Simulation summary

DFT (r2SCAN) run on cubic Co2AlSi (Fm-3m, no. 225) finished: net magnetic moment μ = 0.31 Bohr magnetons per atom
DFT (r2SCAN) run on hexagonal Fe6GaAs (P-6m2, no. 187) finished: net magnetic moment μ = 1.95 Bohr magnetons per atom
DFT (PBEsol) run on orthorhombic PbInNbS2 (Amm2, no. 38) finished: net magnetic moment μ = 0.00 Bohr magnetons per atom
DFT (r2SCAN) run on Na5SnTe (P63/mmc) finished: net magnetic moment μ = 0.00 Bohr magnetons per atom
DFT (r2SCAN) run on tetragonal LaAuPb5 (P4/mmm, no. 123) finished: net magnetic moment μ = 0.00 Bohr magnetons per atom
r2SCAN+rVV10 run on Li4LaAsI4 (I4/mmm) finished: net magnetic moment μ = 0.00 Bohr magnetons per atom
r2SCAN+rVV10 run on monoclinic Sr3O2I2 (C2/m, no. 12) finished: net magnetic moment μ = 0.00 Bohr magnetons per atom
DFT (r2SCAN) run on monoclinic metavanadic acid (Cc, no. 9) finished: net magnetic moment μ = 0.00 Bohr magnetons per atom
DFT (r2SCAN) run on cubic LiCa3N (Pm-3m, no. 221) finished: net magnetic moment μ = 0.00 Bohr magnetons per atom
DFT (r2SCAN) run on Ruddlesden-Popper distrontium titanate (I4/mmm, no. 139) finished: net magnetic moment μ = 0.00 Bohr magnetons per atom
DFT (PBE) run on Na2Zn2AlAs3 (P63mc) finished: net magnetic moment μ = 0.00 Bohr magnetons per atom
rev-vdW-DF2 run on Hf2IrSi (Amm2) finished: net magnetic moment μ = 0.00 Bohr magnetons per atom
DFT (r2SCAN) run on orthorhombic NaCa3Ag2P3 (Amm2, no. 38) finished: net magnetic moment μ = 0.00 Bohr magnetons per atom
DFT (r2SCAN) run on KRuAs (P4/nmm) finished: net magnetic moment μ = 0.00 Bohr magnetons per atom
DFT (r2SCAN) run on rhombohedral ordered In0.5Ga0.5Te (R3m, no. 160) finished: net magnetic moment μ = 0.00 Bohr magnetons per atom
DFT (r2SCAN) run on orthorhombic La2WO6 (P212121, no. 19) finished: net magnetic moment μ = 0.00 Bohr magnetons per atom
DFT (r2SCAN) run on Rb2WO4 (Fddd) finished: net magnetic moment μ = 0.00 Bohr magnetons per atom
DFT (PBE) run on orthorhombic NbRu2 (Immm, no. 71) finished: net magnetic moment μ = 0.00 Bohr magnetons per atom
DFT (r2SCAN) run on tetragonal WReAl (I4mm, no. 107) finished: net magnetic moment μ = 0.00 Bohr magnetons per atom
DFT (PBEsol) run on tetragonal Li3Cu2P2 (P-4m2, no. 115) finished: net magnetic moment μ = 0.00 Bohr magnetons per atom
DFT (r2SCAN) run on cubic Sr3SnS4 (Pm-3m, no. 221) finished: net magnetic moment μ = 0.00 Bohr magnetons per atom
DFT (PBEsol) run on orthorhombic Ca2Mg4Zn5 (Ibam, no. 72) finished: net magnetic moment μ = 0.00 Bohr magnetons per atom
r2SCAN+rVV10 run on NaPa2TaO8 (C2) finished: net magnetic moment μ = 0.00 Bohr magnetons per atom
DFT (r2SCAN) run on hexagonal LaAu2 (P6/mmm, no. 191) finished: net magnetic moment μ = 0.00 Bohr magnetons per atom
r2SCAN+rVV10 run on orthorhombic Sr4SbBr5 (Immm, no. 71) finished: net magnetic moment μ = 0.00 Bohr magnetons per atom
r2SCAN+rVV10 run on trigonal AgScSe2 (P3m1, no. 156) finished: net magnetic moment μ = 0.00 Bohr magnetons per atom
rVV10 run on monoclinic NbSe2Br2 (C2/m, no. 12) finished: net magnetic moment μ = 0.00 Bohr magnetons per atom
DFT (r2SCAN) run on KNa(IO3)2 (P21/c) finished: net magnetic moment μ = 0.00 Bohr magnetons per atom
DFT (PBEsol) run on ThOs2Al (R-3m) finished: net magnetic moment μ = 0.00 Bohr magnetons per atom
DFT (r2SCAN) run on tetragonal Cu2Th5P2O8 (I4/mmm, no. 139) finished: net magnetic moment μ = 0.00 Bohr magnetons per atom
DFT (r2SCAN) run on BaYAgS3 (Cmcm) finished: net magnetic moment μ = 0.00 Bohr magnetons per atom
r2SCAN+rVV10 run on rhombohedral MgSnSe2 (R-3m, no. 166) finished: net magnetic moment μ = 0.00 Bohr magnetons per atom